[HSE06 hybrid DFT] ordered Ga0.25Al0.75Sb0.25As0.75 (P3m1, No. 156): average volume per atom = 24 Å^3/atom
[r2SCAN meta-GGA] ordered Sn0.4Si0.2Ge0.4 (R3m, No. 160): average volume per atom = 27 Å^3/atom
[DFT (PBEsol)] Sr2CN2ClBr (Cm, No. 8): lowest optical phonon frequency at Γ (imaginary shown as negative) = 79.60 cm^-1, average high-frequency dielectric constant = 3.325, zero-frequency electronic refractive index (directional average) = 1.824
[DFT (PBEsol)] Cu4NbIn (F-43m, No. 216): net magnetic moment μ = 0.2 μB/atom
[optB88-vdW] Zn2PdBa (R-3m, No. 166), (0001) in-plane biaxial strain of +1.2%: near-Fermi-level density of states (DOS, window half-width ≈ 0.2 eV) = 0.582 states/eV per atom, mean Fermi velocity ⟨vF⟩ = 5.089 10⁵ m/s, E(ε) − E(0) = 2.209 meV atom⁻¹, average in-plane stress (σxx + σyy)/2 (tensile > 0) = 1.740 GPa
[r²SCAN+D3(BJ)] CaN2Cl2 (C2/m, No. 12) (remark: doubtful: two programs disagree under rVV10): electron band mass = 1.73 m_0
[r²SCAN50] Ga2AsPSe6Te2 (P1, No. 1): calculated band gap Eg = 3.1 eV
[AM05] NiAs-type MgTe, (11-20) in-plane biaxial strain of -3%: static dielectric constant κ = 17 [measured: unstrained MgTe (β, wurtzite, P63mc): static permittivity 6.1]
[HSE03] SnCrMn2 (F-43m, No. 216): net magnetic moment μ = 3.3 μB/atom
[DFT (PBEsol)] GaAcBaO4 (I4mm, No. 107): electron band mass = 0.51 m_0
[HSE06 hybrid DFT] ordered GaMo0.5W0.5O4F (P-4m2, No. 115): calculated Eg (direct) = 4.926 eV
[DFT (PBEsol)] MgTiZnPt (F-43m) (remark: without LO-TO splitting): top zone-centre optical mode = 300 cm^-1
[SevenNet-0 (machine-learned potential)] IrNaF6 (R-3m, No. 166): average volume per atom = 14 Å^3/atom
[HSE06 hybrid DFT] MgGeN2 (P6_3/mmc, No. 194): average volume per atom = 14 Å^3/atom
[r2SCAN meta-GGA] PbK2Sb2 (Ibam, No. 72): average volume per atom = 42 Å^3/atom
[HSE06 hybrid DFT] InAgMg2Se4 (I-42m, No. 121), at a pressure of 1 GPa: calculated Eg (direct) = 2.251 eV
[r2SCAN meta-GGA] ZrNi2P2 (I4/mmm), +1% biaxial strain in the (100) plane, other dimensions held (remark: without LO-TO splitting): top zone-centre optical mode = 408 cm^-1
[TM] IrKSe2 (P-3m1, No. 164): electron band mass = 0.36 m_0
[HSE06 hybrid DFT] AlHg2AuS4 (I-42m, No. 121): heat of formation = -0.5 eV per atom
[HSE06 hybrid DFT] Pd3Pt3Cu2 (Immm): average volume per atom = 14 Å^3/atom
[SevenNet-l3i5 (machine-learned potential)] Lu2In2GaN5 (R-3m): average volume per atom = 13 Å^3/atom
[BEEF-vdW] VLiTe2 (P6_3/mmc, No. 194), (0001) in-plane biaxial strain of -1%: E(ε) − E(0) = 1.566 meV atom⁻¹, average in-plane stress (σxx + σyy)/2 (tensile > 0) = -1.117 GPa
[rev-vdW-DF2+SOC] RuZrK2O6 (Fm-3m, No. 225): near-Fermi-level density of states (DOS, window half-width ≈ 0.2 eV) = 0.491 states/eV per atom
[DFT-LDA] Sn2GeSi (C2/m): heat of formation = 0.1 eV per atom